Simulation summary

| formula | symmetry | case | theory | remark | result |
|---|---|---|---|---|---|
| AlCl₃F adsorbed on the Al/Ru-terminated RuAl(110) surface | - | - | optB88-vdW//rev-vdW-DF2 | the same calculation in rev-vdW-DF2 missed its lab check | formation energy referenced to solid Al and gas-phase HCl, HF and H₂ -6.87 eV |
| clean p(2×2)-reconstructed Si₀.₅Ge₀.₅(100) surface with asymmetric dimers | - | C atom (in C2H6N; bonded to 3 H and N; one of 2 alike) of reacted Sn(NMe2)4 (split into C6H18N3Sn (on Ge and Si) and C2H6N (on Si)), at a coverage of 0.82/nm² | PBEsol ΔSCF on r2SCAN+rVV10 geometries | not checked against measurements; one random arrangement of the alloy; other products may be lower | C 1s core-level shift (CLS) referenced to C with 3 H and one N as bonded neighbors in the isolated Sn(NMe2)4 molecule -0.68 eV |
| Al1 Ti1 | P4/mmm | L1_0, shear on (001) along [100] with the remaining stress components relaxed to zero | r2SCAN | run without spin, though a magnetic state lies lower at the highest stress; past the first instability in r2SCAN | energy increase ΔE relative to the unsheared crystal at 21% shear strain 221.6 meV atom⁻¹; energy increase ΔE relative to the unsheared crystal at 22% shear strain 236.8 meV atom⁻¹; energy increase ΔE relative to the unsheared crystal at 22.8% shear strain 248.0 meV atom⁻¹; energy increase ΔE relative to the unsheared crystal at 23.6% shear strain 260.3 meV atom⁻¹ |
| H interstitial defect near the HfO₂–GaN(0001) interface | - | 4.6 Å from interface 2 into the amorphous HfO₂ layer, N-polar GaN(000-1) in contact with a-HfO₂, +1 charge state bonded to 1 O, -1 charge state bonded to 3 Hf | r2SCAN | one site in one model; one charge is only metastable; the H stays a proton, with its electrons on the stack's own atoms; the same calculation in HSE06 missed its lab check | thermodynamic charge-state transition energy (+1/0) from the valence band top of GaN 3.39 eV |
| amorphous In-Ga-Zn-O (In:Ga:Zn = 2:1:1) | - | O atom (neighbours Ga at 1.86 Å (which has 4 O), Ga at 1.98 Å (5 O), In at 2.19 Å (6 O)), non-defective cell, melt-quench realization 6, spectrum broadened by 1 eV, photon energies calibrated using the experimental ZnO peak | LAK with a full core hole on r2SCAN geometries | not checked against measurements; a learned potential made the glass | peak absorption cross section at the oxygen K edge (1st peak out of 3) 1.32 Mb; X-ray absorption cross-section σ at the 2nd of 3 O K-edge peaks 0.61 Mb; oxygen K-edge X-ray absorption cross section at peak 3 of 3 0.45 Mb |
| Cl on O's site in amorphous In-Ga-Zn oxide (In:Ga:Zn = 3:1:1) | - | at an O site originally bonded to Ga at 1.83 Å, In at 2.07 Å, In at 2.20 Å | HSE06 | a learned potential made the glass; not checked against measurements; one site in one model; includes a lasting rearrangement of the glass | ΔE_rxn of O vacancy filling (½Cl₂ reference, charge 0 → +1, EF = EC, negative when favored) -2.13 eV; ΔE_rxn of O vacancy filling (½Cl₂ reference, charge +2 → +1, EF = EC, negative when favored) -2.27 eV |
| 4H-SiC | P63mc | Sn on C's site, 4H polytype, hexagonal (h) C site, neutral | HSE06 (partly with r2SCAN force constants) + T-matrix | not checked against measurements; from a small supercell, whose images affect the defect strongly | lowest phonon resonance frequency (sharp or broad resonance) in the scattering phase shifts 4.0 THz |
| Te-substituted GaAlAs₂ (P-4m2, 1.56% of As atoms replaced, dopant density 3.4×10²⁰ cm⁻³) | - | non-SOC calculation, ordered alloy host at its undoped r2SCAN lattice constants, periodic neutral impurity array | r2SCAN | not checked against measurements | ratio of free-electron concentration to dopant concentration 1 |
| corundum (Al₂O₃) | - | yttrium–zirconium defect pair (Y_Al–Zr_Al), lowest-energy structure taken separately for each charge | HSE06 | the supercell may bias an open shell's anisotropy; not checked against measurements | dE_f/dε_∥ ((001) biaxial strain, tension positive, charge state -1, EF = E_VBM) -822 meV/%; lowest slope of formation energy vs. tensile strain among defect orientations, uniaxial stress along [100], charge -1, Fermi level at the valence band maximum -329 meV/%; max ∂E_form/∂ε for [100] uniaxial stress, tension positive, maximum taken over orientations, charge state q = -1, εF = VBM -265 meV/% |
| bare AlN(10-10) | - | Si atom (in H2ISi; bonded to 2 H and I, and to N of the surface) of reacted SiH2I2 (split into H2ISi (on Al and N) and I (on Al)), coverage 1.08 per nm² | PBEsol ΔSCF on r2SCAN+rVV10 geometries | its lab check passed, but had no case like this; other products may be lower | BE(Si 2p3/2) relative to E_vac of the surface prior to adsorption (single-line experimental calibration) 106.30 eV |
| the reaction H2O* → OH* + H* on Mo(110) precovered with 1.7 PhEt per nm² | - | 1.75 nm² cell, PhEt: ethylbenzene | harmonic transition-state theory on optB88-vdW//rev-vdW-DF2 | the same calculation in rev-vdW-DF2 missed its lab check on clean surfaces' barriers; the search may have missed a lower arrangement of the layer | log10 kf(200 °C) in s⁻¹ 8.9; log10 kf(300 °C) in s⁻¹ 9.5; log10 kf(400 °C) in s⁻¹ 10.0; lg(k_rev/s⁻¹) at 300 °C, site-normalised, unit coverages -2.6 |
| Si dangling bond (backed by three C) with N in place of the Si near the interface of SiO2 on the polar faces of 4H-SiC (model 2) | - | 0.8 Å inside 4H-SiC from interface 1, SiO₂/4H-SiC on the (0001) Si face | HISS | one site in one model; one charge is only metastable; the same calculation in HSE06 missed its lab check | defect level (+2/+1) above EV of 4H-SiC -0.36 eV; defect level (-1/-2) above EV of 4H-SiC 3.88 eV |